- reaction CCHCHCHC* → CHCHCHC* + C* on Ni/Si-terminated NiSi(010) (axes b < a < c): harmonic transition-state theory on r²SCAN+rVV10//rev-vdW-DF2 (remark: the same calculation in rev-vdW-DF2 missed its lab check on barriers; the surface itself rearranges) log10 of the forward rate constant in s⁻¹ at 200 °C -2.4, log10 of the forward rate constant in s⁻¹ at 300 °C 0.4, log10 of the forward rate constant in s⁻¹ at 400 °C 2.3, base-10 logarithm of the per-site reverse rate constant in s⁻¹ at 300 °C and unit coverages -4.2
- dissociation step *Si(CH3)2 → *SiCH3 + *CH3 on the (110) facet of W: harmonic transition-state theory on r²SCAN+rVV10//rev-vdW-DF2 (remark: the same calculation in rev-vdW-DF2 missed its lab check on barriers) log10 of the forward rate constant in s⁻¹ at 200 °C 11.1, log10 of the forward rate constant in s⁻¹ at 300 °C 11.4, log10 of the forward rate constant in s⁻¹ at 400 °C 11.6, base-10 logarithm of the per-site reverse rate constant in s⁻¹ at 300 °C and unit coverages 0.5
- surface reaction CH2CO_ads → CHCO_ads + H_ads on single-crystal Ru(10-15): harmonic transition-state theory on rev-vdW-DF2 (remark: this method missed its lab check on barriers) log10 of the forward rate constant in s⁻¹ at 200 °C 9.6, log10 of the forward rate constant in s⁻¹ at 300 °C 10.2, log10 of the forward rate constant in s⁻¹ at 400 °C 10.7, base-10 logarithm of the per-site reverse rate constant in s⁻¹ at 300 °C and unit coverages 5.4, log10 of the reaction probability per gas-surface collision at 300 °C 0.0
- CCCCC(ads) → CCC(ads) + C2(ads) on Al3Ti(110) with Al termination: harmonic transition-state theory on optB88-vdW//rev-vdW-DF2 (remark: the same calculation in rev-vdW-DF2 missed its lab check on barriers) log10 of the forward rate constant in s⁻¹ at 200 °C 2.9, log10 of the forward rate constant in s⁻¹ at 300 °C 4.8, log10 of the forward rate constant in s⁻¹ at 400 °C 6.1, base-10 logarithm of the per-site reverse rate constant in s⁻¹ at 300 °C and unit coverages -2.0
- surface reaction hfac(ads) + CH3OH(ads) → Hhfac(ads) + CH3O(ads) on Rh(111), Hhfac: hexafluoroacetylacetone (enol), hfac: hexafluoroacetylacetonate: harmonic transition-state theory on optB88-vdW//rev-vdW-DF2 (remark: the same calculation in rev-vdW-DF2 missed its lab check on barriers; a lower minimum lies just before the saddle; no saddle was found on the path) log10 k_fwd (s⁻¹ per site, unit coverages) at 200 °C 11.2, log10 k_fwd (s⁻¹ per site, unit coverages) at 300 °C 11.4, log10 k_fwd (s⁻¹ per site, unit coverages) at 400 °C 11.6
- the reaction C2H2* → CHC* + H* on Mo(110): harmonic transition-state theory on optB88-vdW//rev-vdW-DF2 (remark: the same calculation in rev-vdW-DF2 missed its lab check on barriers) log10 of the forward rate constant in s⁻¹ at 200 °C 3.2, log10 of the forward rate constant in s⁻¹ at 300 °C 5.0, log10 of the forward rate constant in s⁻¹ at 400 °C 6.3, base-10 logarithm of the per-site reverse rate constant in s⁻¹ at 300 °C and unit coverages 4.0, log10 of the reaction probability per gas-surface collision at 300 °C 0.0
- cleavage of surface-bound OH into adsorbed H and O atoms on the Ru/Si-terminated (110) facet of RuSi (isostructural with CsCl): harmonic transition-state theory on optB88-vdW//rev-vdW-DF2 (remark: the same calculation in rev-vdW-DF2 missed its lab check on barriers) log10 of the forward rate constant in s⁻¹ at 200 °C -0.4, log10 of the forward rate constant in s⁻¹ at 300 °C 1.8, log10 of the forward rate constant in s⁻¹ at 400 °C 3.4, base-10 logarithm of the per-site reverse rate constant in s⁻¹ at 300 °C and unit coverages 2.2
- surface reaction CH3N(CH)CH2_ads → CH3N(CH)CH_ads + H_ads on single-crystal Ir(111): harmonic transition-state theory on RPBE//rev-vdW-DF2 log10 of the forward rate constant in s⁻¹ at 200 °C 11.3, log10 of the forward rate constant in s⁻¹ at 300 °C 11.8, log10 of the forward rate constant in s⁻¹ at 400 °C 12.1, base-10 logarithm of the per-site reverse rate constant in s⁻¹ at 300 °C and unit coverages 6.8
- dissociation of adsorbed Ta(N(CH3)2)5 into adsorbed Ta(N(CH3)2)4 and N(CH3)2 on Al-terminated Al3Ta(110): harmonic transition-state theory on rev-vdW-DF2 (remark: this method missed its lab check on barriers) log10 of the forward rate constant in s⁻¹ at 200 °C 3.3, log10 of the forward rate constant in s⁻¹ at 300 °C 4.2, log10 of the forward rate constant in s⁻¹ at 400 °C 4.9, base-10 logarithm of the per-site reverse rate constant in s⁻¹ at 300 °C and unit coverages -8.3, log10 of the reaction probability per gas-surface collision at 300 °C -7.0
- Al(C2H5)2* + RuCl2(CO)3* → Al(C2H5)2Cl* + RuCl(CO)3* step on the (100) surface of RuAl with Al termination: harmonic transition-state theory on rev-vdW-DF2 (remark: this method missed its lab check on barriers; close to its periodic image, so may depend on the cell's size; no saddle, as the path falls straight to the products) log10 k_fwd (s⁻¹ per site, unit coverages) at 200 °C 7.5, log10 k_fwd (s⁻¹ per site, unit coverages) at 300 °C 8.0, log10 k_fwd (s⁻¹ per site, unit coverages) at 400 °C 8.4, base-10 logarithm of the per-site reverse rate constant in s⁻¹ at 300 °C and unit coverages -2.1
- reaction Ni(CH3C(O)CC(CH3)O)* → Ni* + CH3C(O)CC(CH3)O* on Al/Ni-terminated NiAl(110): harmonic transition-state theory on RPBE//rev-vdW-DF2 (remark: no saddle was found on the path) log10 of the forward rate constant in s⁻¹ at 200 °C 9.0, log10 of the forward rate constant in s⁻¹ at 300 °C 9.8, log10 of the forward rate constant in s⁻¹ at 400 °C 10.5, base-10 logarithm of the per-site reverse rate constant in s⁻¹ at 300 °C and unit coverages 10.3
- the reaction MoO(NH)(OH)Cl* → MoO(NH)Cl* + OH* on Mo/N-terminated β-Mo2N(001): harmonic transition-state theory on rev-vdW-DF2 (remark: this method missed its lab check on barriers) log10 of the forward rate constant in s⁻¹ at 200 °C 3.0, log10 of the forward rate constant in s⁻¹ at 300 °C 4.8, log10 of the forward rate constant in s⁻¹ at 400 °C 6.1, base-10 logarithm of the per-site reverse rate constant in s⁻¹ at 300 °C and unit coverages 11.9